Computed values

## tetragonal LiCaBN2 in I-4m2, #119
LDA results
elastic constant C33: 96.19 GPa
elastic constant C44: 4.35 GPa
Poisson's ratio (Hill average): 0.433
longitudinal speed of sound in a polycrystal: 6.723 km/s
transverse speed of sound in a polycrystal: 2.303 km/s
elastic Debye temperature: 312.2 K

## Ga2Al4As5P in P3m1
PBEsol results
elastic constant C33: 153.8 GPa
elastic constant C44: 32.68 GPa
Poisson's ratio (Hill average): 0.268
Vickers hardness (empirical estimate): 6.112 GPa
longitudinal speed of sound in a polycrystal: 5.626 km/s
transverse speed of sound in a polycrystal: 3.169 km/s

## tetragonal Co2ZrSi2 in I4/mmm, #139
r2SCAN results
elastic constant C33: 356.6 GPa
elastic constant C44: 129.3 GPa
Poisson's ratio (Hill average): 0.239
longitudinal speed of sound in a polycrystal: 7.443 km/s
transverse speed of sound in a polycrystal: 4.356 km/s
elastic Debye temperature: 607.3 K

## TiAl4 in I4/m
HSE06 results
elastic constant C33: 158.6 GPa
elastic constant C44: 57.68 GPa
Poisson's ratio (Hill average): 0.325